DFT results

formula; case; method; remark; result
Si₃Ge (space group P-4m2) with substitutional P occupying 0.694% of the Si sublattice (2.5×10²⁰ atoms/cm³); ordered alloy, periodic array of neutral dopants, site beside 4 Si, at the undoped r2SCAN lattice, site symmetry -42m, no spin-orbit coupling; r2SCAN; "not checked against measurements; another form is close in energy, and other methods may prefer it"; "Fermi level above the conduction band edge (undoped host with as many electrons in rigid bands) 0.253 eV; density of states at the Fermi level (undoped host with as many electrons in rigid bands) 2.5e+21 per eV per cm³"
wurtzite AlN co-doped with Mg (16.7% of cation sites) and Zr (16.7% of cation sites); (0001) film, -1% biaxial strain, one Al₃₂Mg₈Zr₈N₄₈ SQS; PBEsol; not checked against measurements; "static permittivity perpendicular to c (at fixed strain) 9.97; static permittivity along c (at fixed strain) 13.14"
Si dangling bond back-bonded to three O atoms near the Si(001)/SiO₂ interface, model 2; 2.6 Å into the amorphous SiO2 from interface 1, total charge +1, reaction: Si-H + H on an anion → bare Si + H2; HSE06; "one path at one site in one model; this method missed its lab check"; "energy of the transition state relative to the neutral dangling bond alone, H2 in the gas and a hole at the valence edge of Si 0.16 eV; energy of the final state relative to the neutral dangling bond alone, H2 in the gas and a hole at the valence edge of Si -0.15 eV"
gaseous TiCl(OMe); name: chloro(methoxo)titanium; ωB97M-V without VV10//ωB97X-D3(BJ); not checked against measurements; mean static electronic polarizability 11.2 Å³